GGA-PBEsol gives a neutral missing Al atom (v_Al) (site 2 of 2) in AlGaInP₃ [No. 156] (36-atom cell) (remark: doubtful: the moment doesn't fit the electron count, so bands are partly filled on this k-mesh) a total magnetic moment per cell of 1.375 μ_B and a largest atomic spin magnetic moment of 0.148 μ_B.

GGA-PBE predicts that a neutral As-on-Zn antisite in β-BaZn2As2 [I4/mmm] (25-atom cell, from the pure elements) (remark: doubtful: it includes the strain energy of another functional's geometry) has an energy of formation of 2.24 eV.